Simulation summary

Pr3Re2O9 in P-1 by HSE06 => high-frequency dielectric constant 5.06, min ω_opt(Γ) 61 cm^-1, max. Gamma-point phonon frequency (incl. LO/TO splitting) 798 cm^-1
BiAsS3 in Pnma by r2SCAN => high-frequency dielectric constant 10.76
Ca7PbPd8Te8O48 in P-3 by r2SCANh => high-frequency dielectric constant 4.52
rhombohedral Ba3Mo2O9 in R-3c by HSE06 => high-frequency dielectric constant 3.87, min ω_opt(Γ) 51 cm^-1, max. Gamma-point phonon frequency (incl. LO/TO splitting) 877 cm^-1
double perovskite lanthanum magnesium titanate by r2SCAN+U => high-frequency dielectric constant 4.76, min ω_opt(Γ) 86 cm^-1, max. Gamma-point phonon frequency (incl. LO/TO splitting) 710 cm^-1
fergusonite yttrium orthotantalate in C2/c by HSE06 => high-frequency dielectric constant 4.07, min ω_opt(Γ) 117 cm^-1, max. Gamma-point phonon frequency (incl. LO/TO splitting) 846 cm^-1
orthorhombic ZrNbO4F in P222_1 by r2SCAN => high-frequency dielectric constant 4.27, min ω_opt(Γ) 98 cm^-1, max. Gamma-point phonon frequency (incl. LO/TO splitting) 930 cm^-1
monoclinic LaYO2(O2) in Cm by r2SCAN => high-frequency dielectric constant 4.04, min ω_opt(Γ) 118 cm^-1, max. Gamma-point phonon frequency (incl. LO/TO splitting) 842 cm^-1, average polar-mode frequency ⟨ω⟩ 251 cm^-1
trigonal BaCa2O3 in P-3m1 by r2SCAN => high-frequency dielectric constant 3.77, min ω_opt(Γ) 81 cm^-1, max. Gamma-point phonon frequency (incl. LO/TO splitting) 515 cm^-1
rhombohedral scandium carbodiimide in R-3c by r2SCAN => high-frequency dielectric constant 4.32, min ω_opt(Γ) 76 cm^-1, max. Gamma-point phonon frequency (incl. LO/TO splitting) 2275 cm^-1
9R perovskite barium metasilicate by r2SCAN => high-frequency dielectric constant 3.66, min ω_opt(Γ) 111 cm^-1, max. Gamma-point phonon frequency (incl. LO/TO splitting) 813 cm^-1
scheelite-type barium molybdate(VI) in I4_1/a by r2SCAN => high-frequency dielectric constant 3.38, min ω_opt(Γ) 77 cm^-1, max. Gamma-point phonon frequency (incl. LO/TO splitting) 912 cm^-1
monoclinic TiW2O8 in C2/m by r2SCAN (remark: relaxed again to a c axis 6% longer than its try's) => high-frequency dielectric constant 4.60, min ω_opt(Γ) 33 cm^-1
BiInO3 in Pna21 by r2SCAN => high-frequency dielectric constant 5.45, min ω_opt(Γ) 61 cm^-1, max. Gamma-point phonon frequency (incl. LO/TO splitting) 595 cm^-1